Calculated properties

Task: estimate the r2SCAN+rVV10 result for CrZn3P4 (Pca21).
Answer: ΔEf -0.22 eV/atom

Task: estimate the r2SCAN+rVV10 result for zinc-blende strontium monoxide (F-43m).
Answer: net magnetization 0.00 μ_B/atom

Q: What does r2SCAN+rVV10 give for Ba3YN3 (P21/c)?
A: The calculated Eg is 1.03 eV.

Q: What does r2SCAN+rVV10 give for AuScTe3 (Pnma)?
A: The V/N is 29.8 Å³ per atom.